Computed values

RPA@r2SCAN predicts that BiSb (R3m) has a ΔE_mix vs. R-3m Bi and R-3m Sb of -8.594 meV per atom.
DFT (LDA) predicts that Bi7Sb (R3m) (remark: doubtful: it includes the strain energy of another functional's geometry) has a ΔE_mix vs. R-3m Bi and R-3m Sb of 2.809 meV per atom.